First-principles data

HSE06+D3(BJ) run on GeCl2F3I [No. 64], pressure: 0.5 GPa finished: calculated smallest direct gap = 3.446 eV, m_h* (harmonic average over directions) = 1.292 m_0
r2SCAN run on Ac2OH4 [No. 166] finished: Debye temperature from elastic constants = 281.1 K
MACE-MPA-0 (machine-learned potential) run on V3Hf4Ga [No. 47] finished: E_form = 0.0 eV atom⁻¹
r²SCAN+D4 run on Ag2HgSiSTe3 [Cm] finished: m_h* (harmonic average over directions) = 0.229 m_0
PBEsol run on In4N2PAs [No. 38] finished: energy relative to the ordered Pmm2 structure = -18.61 meV atom⁻¹
r²SCAN+rVV10 run on Hf5S6Te4 [P3m1] finished: density of states N(E) averaged over approximately E_F ± 0.4 eV = 0.210 states/eV per atom
LDA run on Ru2IrCo3Ni2 [No. 47], +1.5% (001) biaxial strain, out-of-plane dimension fixed finished: net magnetization = 0.7 Bohr magnetons per atom
r2SCAN run on Au2Ag2Sn [C2/c] finished: volume per atom = 19 Å³/atom